Computed values

formula; space group; case; functional; remark; result; expt.
B2 NiAl; Pm-3m; (111) biaxial strain, ε = -1.6%; EAM (force field); -; "E_strained − E_unstrained 6.865 meV per atom; ⟨σ∥⟩ (tension positive) -6.220 GPa"; -
CaTiO3; Pm-3m; on the lattice of PbTiO3; GGA-PBEsol; without LO-TO splitting; highest-frequency Γ mode without LO–TO splitting 514 1/cm; -
NiPt3Si4; Pm; (001) biaxial strain, ε = +1.2%; GGA-PBE; -; average volume per atom 15 Å^3/atom; -
Re2S3Se; P3m1; lattice parameters set to W2S3Se values; GGA-PBE; -; net magnetization 0.0 Bohr magnetons per atom; -
CsCl; F-43m; -; GW (G0W0@PBE); -; calculated lowest direct bandgap 7.548 eV; CsCl (Pm-3m): band gap 8.3 eV
In3Ga2As5; I-4m2; (100) biaxial strain, ε = -0.5%; GFN1-xTB (tight binding); -; average volume per atom 26 Å^3/atom; -
In3Al3PAs5; P3m1; (0001) biaxial strain, ε = -1.5%; LDA; -; strain component in the direction normal to (0001) 0.909 %; -
CrOBr; -; sheet; MACE-MPA-0 (machine-learned potential); -; frequency of the lowest Γ-point optical mode (negative values denote imaginary frequencies) 54.90 1/cm; -
SnZr2SiO8; P-42m; at 7.5 GPa; GGA-PBE; doubtful; hole conductivity effective mass (directional harmonic mean) 2.231 m₀; -
Li2AsPS6; Cm; under biaxial strain of +3% in the (100) plane, other dimensions fixed; GLLB-SC; doubtful; hole conductivity effective mass (directional harmonic mean) 1.191 m₀; -
SnSi5Ge6; Pm; -0.8% [100] uniaxial strain; GFN1-xTB (tight binding); doubtful; effective mass of electrons 0.32 m₀; -
SrAgAs; P6_3/mmc; -; PBE+D3(BJ); -; "Voigt–Reuss–Hill shear modulus 35.43 GPa; VRH Young's modulus 87.36 GPa; single-crystal elastic constant C11 131.3 GPa; single-crystal elastic constant C12 48.70 GPa; single-crystal elastic constant C13 24.31 GPa; single-crystal elastic constant C33 68.19 GPa"; -
BaSrZr2O6; Amm2; -; GGA-PBE; doubtful: it includes the strain energy of another functional's geometry; E_form -3.3 eV atom⁻¹; -
CaCuOS; Pmmm; -; GGA-PBEsol; -; average volume per atom 16 Å^3/atom; -
In2Al3P5; Imm2; -1% biaxial strain in the (100) plane; SCAN; -; calculated lowest direct bandgap 1.554 eV; -
Sn3Ge3N8; Pm; -; HSE06@PBE; -; calculated energy gap 2.0 eV; -
beta-Si3N4; -; relaxed from P63/m; vdW-DF-C09; -; calculated energy gap 4.1 eV; Si3N4 (amorphous): band gap 5.0 eV (stoichiometric)
Zn2SSe; P3m1; +3% uniaxial strain along [11-20]; PBEsol+D3(BJ); -; average volume per atom 20 Å^3/atom; -
NbS2; -; sheet; GGA-PBEsol; -; "average nearest-neighbor distance ⟨dNN⟩ 2.461 angstrom; vertical height h between the lowest and highest atoms 3.081 angstrom; a-axis length 3.324 angstrom; mean distance between the niobium site and the 6 closest atoms 2.461 angstrom"; -
NbMo3Si3Ge; Pm; -; r²SCAN; -; density of states within about 0.2 eV of the Fermi energy 0.444 states/eV per atom; -
TiSnS2Se2; -; sheet, lattice parameters set to TiReS2Se2 values; GGA-PBE; -; density of states within about 0.2 eV of the Fermi energy 0.461 states/eV per atom; -
Y3Sc2GaN6; P3m1; -; PET-OMat-S (machine-learned potential); -; "Voigt–Reuss–Hill shear modulus 80.96 GPa; VRH Young's modulus 209.4 GPa; single-crystal elastic constant C11 309.4 GPa; single-crystal elastic constant C12 117.8 GPa; single-crystal elastic constant C13 80.51 GPa; single-crystal elastic constant C33 342.8 GPa"; -
Au; Fm-3m; -; GGA-PBEsol; -; "single-crystal elastic constant C44 37.66 GPa; isotropic Poisson ratio (VRH) 0.430; longitudinal wave speed cL in a polycrystal 3.307 km/s; speed of sound (shear waves, polycrystal) 1.159 km/s; Debye temperature ΘD from the average sound velocity 151.7 K"; C44 42 GPa (fcc), Poisson's ratio 0.44 (fcc), longitudinal speed of sound 3.24 km/s (approximate), transverse speed of sound 1200 m/s (293 K, hard-drawn), Debye temperature 170 K (fcc, 298 K)
NbSi4CGe4; R3m; -; GGA-PBEsol; -; average volume per atom 19 Å^3/atom; -
zinc-blende GeC; F-43m; ε = +3.6% along [111], all other strain components zero; GGA-PBE; -; calculated lowest direct bandgap 2.605 eV; -
Sn2AsBr; Amm2; +1.5% [100] uniaxial strain; rev-vdW-DF2; -; "largest As–ligand distance in the first coordination shell 2.637 angstrom; ⟨ε⊥⟩ -0.445 %"; -
GeSi15; Amm2; under biaxial strain of -2.4% in the (010) plane, other dimensions fixed; Tersoff (force field); -; "E_strained − E_unstrained 17.59 meV per atom; ⟨σ∥⟩ (tension positive) -6.152 GPa"; -
CoCrGe2; P2_1; -; vdW-DF2; -; calculated energy gap 0.0 eV; -
Mn2PCl; R-3m; pressurized to 1.5 GPa; GGA-PBE; -; calculated lowest direct bandgap 0.907 eV; -
BaFe2TiO6; R3; ε = +2% along [0001], all other strain components zero; GGA-PBEsol; -; net magnetization 0.0 Bohr magnetons per atom; -
NbWS4; -; sheet, under an in-plane biaxial strain of +2.4%; LDA (VWN); -; density of states within about 0.2 eV of the Fermi energy 0.421 states/eV per atom; -
LaFe2P2; I4/mmm; (001) biaxial strain, ε = +0.8%; MACE-MPA-0 (machine-learned potential); -; average volume per atom 16 Å^3/atom; -